{"compound": "single Li atom on freestanding 1H-TaS2 monolayer with an S divacancy formed by removing the top and bottom S atoms of one column", "method": "rev-vdW-DF2", "remark": "the same calculation in r2SCAN+rVV10 missed its lab check", "energy relative to the free atom (at the transition state for passing through) [eV]": -0.21, "energy relative to bulk Li (at the transition state for passing through) [eV]": 1.35, "energy relative to an adatom on the pristine sheet (at the transition state for passing through) [eV]": 3.38}
{"compound": "bare NiSi(010), in the setting Pnma, whose b is the shortest axis", "system": "C atom (bonded to 3 H and Si; one of 3 alike) of intact adsorbed SiHMe3, coverage 0.89 per nm²", "method": "r2SCAN+rVV10", "remark": "the thin slab distorts; the surface is metastable, as it has a lower form", "bond length C-H [Å]": 1.09, "bond length C-Si [Å]": 1.86, "height above the adsorbate-free surface's top heavy atom [Å]": 3.9}
{"compound": "clean Pt(111)", "system": "butylphosphonic acid adsorbed, supercell area 1.07 nm², p_gas = 10 Pa", "method": "transition-state theory on optB88-vdW//r2SCAN+rVV10", "remark": "not checked against measurements; its electronic state is in doubt", "log10 of the equilibrium fractional coverage by the intact molecule, ignoring reactions (250 °C)": -1.5}
{"compound": "Al(C2H5)3F* → Al(C2H5)2F* + C2H5* on Al-terminated Al3Ti(110)", "method": "harmonic transition-state theory on RPBE//rev-vdW-DF2", "log10 of the forward rate constant in s⁻¹ (200 °C)": 4.8, "log10 of the forward rate constant in s⁻¹ (300 °C)": 6.0, "log10 of the forward rate constant in s⁻¹ (400 °C)": 6.9, "log10 of the backward rate constant in s⁻¹ (300 °C, per site at unit coverages)": 4.9}
{"compound": "NO on the Si-terminated (111) surface of C54-phase TiSi2", "method": "rev-vdW-DF2", "zero-point energy change on adsorption [eV]": 0.05, "net Bader charge on the adsorbate [e]": -2.07, "work function change on adsorption (one adsorbate per 1.36 nm²) [eV]": 0.04, "highest harmonic wavenumber of the adsorbate [cm-1]": 733}
{"compound": "amorphous In-Zn mixed oxide with a molar In-to-Zn ratio of 1:1", "system": "Zn atom (bonded to 4 O; 2.89 Å from the defect) at an O vacancy holding one H (charge -1; as H on metal; the missing O was bonded to 1 In and 3 Zn; nearest metals Zn at 1.8 Å, Zn at 2.1 Å, In at 2.2 Å, Zn at 2.4 Å and Zn at 3.3 Å)", "method": "LAK on r2SCAN geometries", "remark": "such values missed their lab check; a learned potential made the glass; it may ionize in a larger cell; metals trap two of the electrons, and in HSE06 such forms are almost never as stable as charge +1", "quadrupole coupling C_Q of ⁶⁷Zn [MHz]": 26.9}
{"compound": "MgO", "space_group": "Fm-3m", "system": "Rh on Mg's site", "method": "r²SCAN", "Bader charge of the Rh atom (defect charge +3) [e]": 1.74, "Bader charge of the Rh atom (defect charge +2) [e]": 1.54, "Bader charge of the Rh atom (defect charge +1) [e]": 1.22, "Bader charge of the Rh atom (defect charge 0) [e]": 0.85, "Bader charge of the Rh atom (defect charge -1) [e]": 0.41}
{"compound": "wz-GaN:Zn,Zr with 16.7% Zn and 16.7% Zr as percentages of all cation sites", "system": "(0001) layer biaxially strained by +2%, one Ga32Zn8Zr8N48 quasirandom cell, no configurational averaging", "method": "r²SCAN", "remark": "not checked against measurements", "longitudinal sound speed along c at open circuit [km/s]": 6.76}
{"compound": "Mo5Si3", "space_group": "I4/mcm", "system": "substitutional Mo on the Si sublattice paired with a single Si vacancy", "method": "RPBE", "remark": "the same calculation in r2SCAN missed its lab check on diffusion in compounds", "effective formation energy (stoichiometric crystal at 300 °C) [eV]": 2.27}
{"compound": "gaseous Ru(allyl)Br(CO)", "system": "name: (allyl)bromo(carbonyl)ruthenium", "method": "r2SCAN-D4//ωB97X-D3(BJ)", "remark": "not checked against measurements", "vertical ionization energy [eV]": 8.34, "adiabatic ionization energy [eV]": 8.13, "vertical electron affinity [eV]": 0.77, "adiabatic electron affinity [eV]": 1.69, "anion vertical detachment energy [eV]": 2.85}
{"compound": "sulfur-substituted Zn0.67Mg0.33O in the wurtzite structure at an anion-site concentration of 2.08%", "system": "0 GPa, Zn32Mg16O47S quasirandom supercell, single configuration", "method": "r2SCAN+rVV10", "mean Born effective charge of Zn (perpendicular to c) [e]": 2.01, "mean Born effective charge of Zn (along c) [e]": 2.05, "mean Born effective charge of Mg (perpendicular to c) [e]": 1.89, "mean Born effective charge of Mg (along c) [e]": 2.00, "mean Born effective charge of O (perpendicular to c) [e]": -1.98, "mean Born effective charge of O (along c) [e]": -2.04}
{"compound": "gaseous CH2NCCH", "system": "10 Pa mixed with 100 Pa of N2", "method": "unimolecular rate theory on ωB97M-V//PBE0-D3(BJ)", "remark": "this method missed its lab check on main-group rates; faster routes may be missing", "log10 of an upper bound on the total one-step unimolecular decomposition rate in s⁻¹ (100 °C)": -41.6, "log10 of an upper bound on the total one-step unimolecular decomposition rate in s⁻¹ (200 °C)": -29.2, "log10 of an upper bound on the total one-step unimolecular decomposition rate in s⁻¹ (300 °C)": -21.2, "log10 of an upper bound on the total one-step unimolecular decomposition rate in s⁻¹ (400 °C)": -15.6}
{"compound": "CH3C(CH2)OH* → CH2C(CH2)OH* + H* on Cu(111)", "method": "RPBE//rev-vdW-DF2", "remark": "not checked against measurements", "reaction energy (each species adsorbed separately) [eV]": 0.73}
{"compound": "solid Cu(C7H10)(tfac) (C7H10 has SMILES C=C(C)C#CCC)", "system": "molecular crystal, space group P-1, 2 formula units per primitive cell", "method": "rev-vdW-DF2", "density [g/cm³]": 1.621, "lowest optical phonon wavenumber at Γ [cm-1]": 13}
{"compound": "freestanding corundum-type Al2O3 (α phase, R-3c) nanosheet with (0001) faces and a thickness of 8 cation layers", "system": "hkl in the 4.8 × 4.8 × 13.0 Å cell setting, 2 H2O/20 Å² adsorbed on each face", "method": "one-shot HSE06 on r2SCAN+rVV10 orbitals and geometries", "remark": "not checked against measurements; some molecules are loosely bound and turn easily; sensitive to the arrangement of H; the k-mesh can miss a band edge", "ionisation energy (mean of both faces) [eV]": 8.05, "electron affinity (mean of both faces) [eV]": 1.06, "calculated band gap (counting any surface states) [eV]": 6.99}
{"compound": "gaseous RuF3⁻", "system": "quintet, anion of: ruthenium trifluoride", "method": "B2GP-PLYP-D3(BJ)//ωB97X-D3(BJ)", "electronic energy of the triplet relative to the quintet [eV]": 0.38}
{"compound": "Ag_4 cluster on the clean m-HfO2(-111) surface", "system": "prior to any reaction with the substrate", "method": "r2SCAN+rVV10", "remark": "this method missed its lab check", "energy of the heaped or upright form less the flat-lying form [eV]": 0.25}
{"compound": "Cl-terminated Si0.5Ge0.5(100)-(2×1) surface with one Cl per dimer atom", "system": "etch step (*Ge)(*Si)SiCl2 + HCl(g) → (*Si)SiCl3 + *GeH (HCl breaking the Si-Ge back bond; once the site has reacted with 1 Cl2), 1.22 nm² surface cell", "method": "r2SCAN+rVV10", "remark": "this method missed its lab check on barriers; a lower path may exist; includes the strain of a crowded layer; one random arrangement of the alloy", "activation barrier (from the adsorbed state) [eV]": 1.69, "transition-state energy (relative to the separated reactants) [eV]": 1.51, "overall barrier (largest rise from any state to a later one) [eV]": 1.69}
{"compound": "4H-SiC", "space_group": "P63mc", "system": "Bi on C's site, on the 2b site with 4 Si neighbours at a mean 1.88 Å, in the growth that favours it most, with chemical potentials relative to the elements of 0 eV for Bi and -0.59 eV for C", "method": "r2SCAN with HSE06 band edges", "remark": "not converged with the cell's size; the defect may not keep this charge in a larger cell; an unsure finite-size correction; not checked against measurements", "formation energy with Fermi level at valence band top (charge +3) [eV]": 6.43}
{"compound": "Al0.75Sc0.25N (wurtzite), Ga content 33.3% of cation sites", "system": "0 GPa, Al20Ga16Sc12N48 quasirandom supercell, single configuration", "method": "HSE", "longitudinal sound speed along c at open circuit [km/s]": 8.34}
{"compound": "the reaction AlH2F* → AlH2* + F* on Ru(0001)", "method": "harmonic transition-state theory on RPBE//rev-vdW-DF2", "log10 of the forward rate constant in s⁻¹ (200 °C)": -9.0, "log10 of the forward rate constant in s⁻¹ (300 °C)": -5.1, "log10 of the forward rate constant in s⁻¹ (400 °C)": -2.4, "log10 of the backward rate constant in s⁻¹ (300 °C, per site at unit coverages)": 11.7, "log10 of the reaction probability per collision from the gas (300 °C)": 0.0}
{"compound": "a single Co adatom on Mo(110) with In in a quarter of its top layer", "method": "r2SCAN+rVV10", "remark": "the added element's arrangement is assumed", "distance to the nearest Mo atom (at the easiest hop's saddle) [Å]": 2.32, "height above the clean surface's outermost atom (at the easiest hop's saddle) [Å]": 1.52, "Bader charge (at the easiest hop's saddle) [e]": 0.00, "magnitude of its Hirshfeld spin moment (at the easiest hop's saddle) [μB]": 2.10}
{"compound": "free-standing (001) slab of polar orthorhombic (Pca21) ZrO2 with 3 cation layers", "system": "spontaneous polarization along c, (1×2) supercell, 1 O²⁻/53 Å² shifted from the − face to the + face", "method": "r2SCAN+rVV10", "remark": "not checked against measurements; it may have no barrier to the lower form; only metastable", "spacing between cation layers 1 and 2 (counted from the polarization's positive face) [Å]": 2.544, "spacing between cation layers 2 and 3 (counted from the polarization's positive face) [Å]": 2.514}
{"compound": "diamond cubic Si", "space_group": "Fd-3m", "system": "Si self-interstitial (Si(i)), lowest-energy configuration for each charge state", "method": "DD-r2SCAN", "relaxation volume (charge -1, Fermi level at the valence band top) [Å³]": 11.0, "relaxation volume (charge -1, Fermi level at the conduction band bottom) [Å³]": 13.7, "slope of the formation energy with tensile biaxial strain in the (001) plane (charge -1, Fermi level at the valence band top, minimum over orientations) [meV/%]": -100, "slope of the formation energy with tensile biaxial strain in the (001) plane (charge -1, Fermi level at the valence band top, maximum over orientations) [meV/%]": -57, "slope of the formation energy with tensile strain under uniaxial stress along [110] (charge -1, Fermi level at the valence band top, minimum over orientations) [meV/%]": -88, "slope of the formation energy with tensile strain under uniaxial stress along [110] (charge -1, Fermi level at the valence band top, maximum over orientations) [meV/%]": 35}